crystal & system & functional & remark & adsorption energy relative to that on the clean surface (positive = destabilized) [eV] \\
\hline
Zn(C2H5)2 on Cl-precovered Mo(110) (8.0 Cl/nm²) & 1.12 nm² cell & RPBE//rev-vdW-DF2 & the same calculation in rev-vdW-DF2 missed its lab check on clean surfaces; the layer rearranges into a higher form than its reference, and a lower one may exist; an adsorbed state may be short-lived; it may split as it lands & 1.85 \\
H2 on O-precovered Rh(111) (9.9 O/nm²) & 1.01 nm² cell & optB88-vdW//rev-vdW-DF2 & the same calculation in rev-vdW-DF2 missed its lab check on clean surfaces; it may split as it lands; the search may have missed a lower arrangement of the layer; it binds differently on the clean surface & 0.29 \\
Ru(CH3C(O)CHC(CH2)O)(acac)2 adsorbed on Ru(0001) precovered with 15.7 Si per nm² & 1.59 nm² cell, acac: acetylacetonate & r2SCAN+rVV10//rev-vdW-DF2 & the same calculation in rev-vdW-DF2 missed its lab check on clean surfaces; close to its periodic image, so may depend on the cell's size; the search may have missed a lower arrangement of the layer; it binds differently on the clean surface & 1.38 \\
adsorbed N(CH3)2 on tetragonal MoSi2(112) (Si termination, Si precoverage 15.7 nm⁻²) & 1.65 nm² cell & rev-vdW-DF2 & this method missed its lab check on clean surfaces; the surface itself rearranges; the layer rearranges into a lower form than its reference; the search may have missed a lower arrangement of the layer; the layer is metastable; the clean surface's cell may differ in width & -0.35 \\
atomic H adsorbed on Ni/Si-terminated NiSi(111) precovered with 1.9 acac per nm² & 1.54 nm² cell, acac: acetylacetonate & rev-vdW-DF2 & this method missed its lab check on clean surfaces; the clean surface's cell may differ in width & 0.03 \\